Computed values

compound & space group & case & functional & remark & result \\
\hline
Mg$_2$AgAlS$_4$ & I$\bar{4}$2m, no. 121 & - & DFT (r2SCAN) & - & calculated smallest direct gap 3.166 eV \\
HfCoSi & I4/mmm, no. 139 & (100) surface plane, film 9.2 angstroms in thickness & hybrid DFT (HSE06) & - & density of states within about 0.2 eV of the Fermi level 0.426 states/eV per atom \\
ZrMnZn$_3$Cu & R3m, no. 160 & - & DFT-PBEsol & - & net moment 0.3 μB/atom \\
Be$_3$ZnTe$_4$ & P$\bar{4}$3m, no. 215 & - & HISS & - & calculated widest gap near the Fermi level 2.955 eV; calculated gap between filled and empty levels 2.955 eV \\
BaPt$_4$Si$_4$ & I4/m, no. 87 & (001) surface plane, film 9.2 angstroms in thickness & MS0 & - & calculated band gap 0.0 eV \\
HfNb$_4$MoN$_6$ & R3, no. 146 & P$_\text{N}$ center (site 1 of 2), 1 out of 24 & DFT (r2SCAN) & - & density of states within about 0.4 eV of the Fermi level 0.204 states/eV per atom \\
V$_3$Mo$_2$Ru & P4/mmm, no. 123 & (110) surface plane, film 4.3 angstroms in thickness & DFT-PBEsol & doubtful & density of states within about 0.2 eV of the Fermi level 1.373 states/eV per atom \\
merenskyite (PdTe$_2$) & - & - & hybrid DFT (HSE06) & - & density of states within about 0.4 eV of the Fermi level 0.370 states/eV per atom \\